First-principles data

formula	space group	case	method	remark	result
slab model of the orthorhombic Pca21 ZrO2 (101) surface (free-standing, 8 cation layers)	-	P ∥ c, 5 H2O(ads) per face, 37 Å² cell	r2SCAN+rVV10	not checked against measurements; it may have no barrier to the lower form; only metastable	deviation of the cation interplanar spacing d_7,8 from its bulk value (planes indexed from the surface with positive polarization charge) 1.3 %
amorphous 1:3:6 indium-gallium-zinc oxide	-	In atom (bonded to 5 O; 3.52 Å from the defect) at an O vacancy (charge 0; the missing O was bonded to 3 In and 1 Zn; nearest metals In at 2.0 Å, Zn at 2.4 Å, In at 2.5 Å, In at 2.5 Å and In at 3.0 Å)	LAK on r2SCAN geometries	such values missed their lab check, which had only other elements; a learned potential made the glass; it may ionize in a larger cell	nuclear quadrupole interaction constant C_Q(¹¹⁵In) -120 MHz
polar o-ZrO2 co-doped on the cation sublattice with Sr (6.25%) and Nb (12.5%)	-	zero stress, single Zr26Nb4Sr2O64 SQS, single domain, axis 1 ∥ long axis, axis 3 ∥ P (fluorite reference)	HSE06 hybrid DFT	not checked against measurements	piezo coefficient d33 -1.0 pm/V; piezo coefficient d31 -13.0 pm/V; piezo coefficient d32 -4.0 pm/V; piezo coefficient d15 -6.6 pm/V; piezo coefficient d24 12.1 pm/V; film piezoelectric modulus d33,f under substrate clamping, along c -4.40 pm/V
acid dissociation [Ni(C2H3N3)2(H2O)4]²⁺ ⇌ [Ni(C2H2N3)(C2H3N3)(H2O)4]⁺ + H⁺ in water	-	ligand, in any protonation state: 1,2,4-triazole	ωB97M-V/SMD//B3LYP-D4 with no outer waters and a literature proton hydration energy	this method missed its lab check; the method's mean absolute error on like measurements is 4.1 log units	pKa (25 °C) 5.1; standard-state reaction Gibbs free energy (25 °C) 28.9 kJ mol⁻¹
6-atom palladium cluster supported on monolayer SnS2 in the 1T phase	-	lowest-energy flat-lying configuration	r2SCAN+rVV10	the flat form isn't level	minimum Pd–Pd distance within the cluster 2.72 Å; minimum distance to surface S atoms 2.26 Å; total Bader charge of the cluster 0.66 e; net Hirshfeld spin moment of the cluster 0.0 μ_B; cluster–substrate binding energy excluding the relaxation of the detached cluster (positive = bound) 11.70 eV
sapphire (aluminium oxide)	-	substitutional Cr on the Al site (CrAl), charge +1, spin 1, about C1 symmetry, nucleus: Al with 6 O at 1.83 to 2.01 Å, 2.83 Å from the atom with the most spin, mean of 2 alike	PBEsol on HSE06 geometries	-	Voronoi spin population of the atom 0.003 electrons
amorphous 2:1:2 indium-gallium-zinc oxide	-	O atom (neighbours Zn at 1.91 Å (which has 4 O), Ga at 1.94 Å (5 O), Ga at 1.97 Å (5 O), Zn at 2.25 Å (5 O)), melt-quench model no. 6, without defects	HSE06 ΔSCF on r2SCAN geometries	not checked against measurements; a learned potential made the glass	E_B(O 1s) − ⟨E_B(O 1s, defect-free film)⟩ -0.28 eV
gas-phase silylation reaction InF3 + SiH2Cl2 → In(SiHCl2)F2 + HF	-	-	transition-state theory with Eckart tunneling on PW6B95-D3(BJ)//ωB97X-D3(BJ)	not checked against measurements	log10 of the bimolecular rate constant in cm³/(molecule·s) at 100 °C (high-pressure limit) -25.8; log10 of the bimolecular rate constant in cm³/(molecule·s) at 200 °C (high-pressure limit) -23.3; log10 of the bimolecular rate constant in cm³/(molecule·s) at 300 °C (high-pressure limit) -21.6; log10 of the bimolecular rate constant in cm³/(molecule·s) at 400 °C (high-pressure limit) -20.4
a shorted capacitor of polar (Pca21) Hf0.5Zr0.5O2 (001) between Mo(110) electrodes	-	8 cation planes thick, ordered alloy, bcc Mo strained to fit the film, abrupt single-domain model, polarization counted from cubic fluorite, with Nb in place of the metal of the electrode's first plane at its top interface, polarized toward the top interface	PBEsol on r2SCAN+rVV10 geometries	the same calculation in HSE06 missed its lab check	electron Schottky barrier height with polarization pointing away from the interface 1.31 eV; electron injection barrier at the electrode to which the polarization points 1.00 eV; Φ_p (P pointing away from the interface) 2.74 eV; hole barrier Φ_h at the interface with positive bound polarization charge 3.05 eV
a shorted capacitor of polar (Pca21) HfO2 (001) between W(110) electrodes	-	8 cation planes thick, bcc W strained to fit the film, abrupt single-domain model, polarization counted from cubic fluorite, with 1/2 O added for each outermost cation at its top interface, at the top electrode	TASK on r2SCAN+rVV10 geometries	the same calculation in r2SCAN+rVV10 missed its lab check; includes any change in the interface's bonding	n-type SBH difference between polarization states (away from minus toward the electrode) -0.09 eV
P in the Si dangling-bond site backed by two Si and one O, near the interface between HfSiO4 and Si(001)	-	0.7 Å deep in Si, interface 1, top HfSiO4/Si(001) interface	HSE06 hybrid DFT	one site in one model; this method missed its lab check	P-31 isotropic hyperfine constant (A_iso) on the maximum-spin atom, charge state -1 172.1 MHz
NH3 adsorbed on (10-15)-oriented Ru precovered with ethylbenzene at 1.8 × 10¹⁴ molecules/cm²	-	1.69 nm² cell, PhEt: ethylbenzene	rev-vdW-DF2	this method missed its lab check on clean surfaces; the clean surface's cell may differ in width	adsorption energy difference from the bare surface (positive if weaker) 0.40 eV
HZO (HfZrO4)	Pc	substitutional Fe on the Hf site (FeHf), spin magnetic moments of 4 and 5 μB in charge states +2 and +1, respectively, metastable in charge state +2	HSE06 hybrid DFT	the same atoms are lower as another defect; may be a broken-symmetry spin state; the spin is unsure; such values missed their lab check	effective phonon energy ħΩ in charge state +2, along the +2/+1 configuration coordinate 26 meV; structural relaxation energy of the q = +1 state from the atomic positions of the q = +2 state 1.24 eV; S (q = +1, from the q = +2 geometry) 36; effective phonon energy ħΩ in charge state +1, along the +2/+1 configuration coordinate 29 meV; photoluminescence linewidth at 0 K for recombination of a conduction-band electron with the defect in charge state +2 0.53 eV
O vacancy decorated with 2 F atoms near the amorphous HfO2/amorphous InGaZnO4 interface	-	in the amorphous InGaZnO4, 2.0 Å away from interface 2	TASK	one site in one model; shallow levels aren't counted; the defect moves or rebonds away from this site	stable defect charge at E_F − E_V = 0, with E_V that of a-InGaZnO4 2 e; stable defect charge for the Fermi level at the bottom of the conduction band of amorphous InGaZnO4 0.00 e
amorphous In-Zn oxide (In:Zn = 5:1)	-	In atom (bonded to 5 O; 3.76 Å from the defect) at an O vacancy holding one H (charge -1; as H on metal; the missing O was bonded to 4 In; nearest metals In at 1.9 Å, In at 2.0 Å, In at 2.3 Å, In at 2.9 Å and Zn at 3.7 Å)	r2SCAN meta-GGA	not checked against measurements; a learned potential made the glass; it may ionize in a larger cell; metals trap two of the electrons, and in HSE06 such forms are almost never as stable as charge +1; without the cell's charged background, about 0.2 eV higher per unit of positive charge; with the core hole its sign may differ	initial-state In 1s core-level binding energy shift relative to the In average in the defect-free film -0.05 eV; initial-state In 1s core-level binding energy shift relative to the same atom in the defect-free structure -0.42 eV
H:Si(100)-2×1 with both atoms of every dimer singly terminated	-	reaction Si-H* + W(NtBu)2(NMe2)2 → Si-NMe2* + WH(NtBu)2(NMe2) (ligand's swap with surface hydrogen), A_cell = 1.18 nm²	transition-state theory on HSE06-D3(BJ)//r2SCAN+rVV10 with a ωB97M-V cluster correction	not checked against measurements	decadic logarithm of the unimolecular rate constant (s⁻¹) for reaction of the adsorbed complex at 100 °C -0.7; decadic logarithm of the unimolecular rate constant (s⁻¹) for reaction of the adsorbed complex at 200 °C 2.0; decadic logarithm of the unimolecular rate constant (s⁻¹) for reaction of the adsorbed complex at 300 °C 3.7; decadic logarithm of the unimolecular rate constant (s⁻¹) for reaction of the adsorbed complex at 400 °C 5.0
cubic diamond (carbon)	-	N interstitial defect (N(i)), in the q = -1 charge state	HSE06 (partly with r2SCAN force constants) + T-matrix	not checked against measurements; from a small supercell, whose images affect the defect strongly	lowest resonant phonon-scattering frequency, sharp or broad, from the scattering phase shifts 9.9 THz
a-In-Zn-O (cation ratio In:Zn = 1:1)	-	Zn atom (bonded to 4 O; 3.99 Å from the defect) at an O vacancy (charge +2; the missing O was bonded to 2 In and 2 Zn; nearest metals In at 2.2 Å, Zn at 2.3 Å, Zn at 2.5 Å, In at 2.7 Å and Zn at 2.9 Å)	LAK on r2SCAN geometries	such values missed their lab check; a learned potential made the glass; includes a lasting rearrangement of the glass	⁶⁷Zn C_Q 17.1 MHz
amorphous HfO2 with 6.7 F per nm², with adsorbed C2H6	-	coverage 0.84 × 10¹⁴ cm⁻², molecular state	r2SCAN+rVV10	one small patch, and a learned potential made the glass; the surface is metastable, as it has a lower form	adsorbate net charge from Bader analysis 0.01 e; E_vac(after adsorption) − E_vac(before adsorption) -0.26 eV
zircon-type hafnium orthosilicate	-	substitutional Cu on the Hf site (CuHf), spin state with total moment 2 μB for defect charge -1 and 1 μB for defect charge -2	HSE06 hybrid DFT	the carrier changes its orbital on the way; from an extrapolated curve; such barriers missed their lab check, and real ones can be far lower	height of the crossing point above the initial-state minimum in the configuration coordinate diagram, hole capture at q = -2 0.02 eV
(100) facet of HfF4	-	ligand transfer F* + In(CH3)3 → CH3* + InF(CH3)2, which hands CH3 to a top Hf atom (originally bonded to 6 F), 1.52 nm² slab cell	HSE06-D3(BJ)//r2SCAN+rVV10	r2SCAN+rVV10 missed its lab check on barriers; a more strongly bound state lies off this path	max_(i<j) (E_j − E_i) along the reaction path, including desorption 1.91 eV
amorphous Y2O3 network	-	reaction Y-O + NH3 → Y-NH2 + H-O of one molecule with one Y-O bond, one 2.12 Å bond, chosen for its low-lying saddle point, between the attacked Y (bonded to 5 O) and the leaving O (bonded to 4 Y, at 96°, 98° and 160° to the bond)	r2SCAN+rVV10	a learned potential made the glass; other bonds change too; the attacked bond doesn't fully break	ZPE(TS) − ZPE(free gas) − ZPE(empty glass) -0.02 eV; change in zero-point energy on reaction (from the free molecule and the empty glass) 0.10 eV
ditantalum nitride (Ta2N)	P-31m	Mg interstitial defect (Mg(i))	r2SCAN meta-GGA	-	partial charge on magnesium from Bader analysis 1.37 e; atomic magnetic moment of magnesium 0 μ_B; defect relaxation volume 16.2 Å³; minimum Mg-N distance 2.22 Å; minimum Mg-Ta distance 2.38 Å
the reaction TiI4* → TiI3* + I* on Al-terminated γ-TiAl(110) precovered with 8.8 CH3 per nm²	-	1.37 nm² cell	harmonic transition-state theory on RPBE//rev-vdW-DF2	the layer has a lower arrangement that the search missed; the surface itself rearranges; may include the slab's own magnetism; counts from the reactant's rearranged layer; the search may have missed a lower arrangement of the layer; may include a further rebuilding of the surface; the layer is metastable; any barrier to entering the layer is left out; may be too fast, as any rise to the separated fragments isn't counted; DFT didn't follow the whole path	log10 γ (reaction probability per gas-phase collision with the surface, no blocking by the layer, 300 °C) -14.5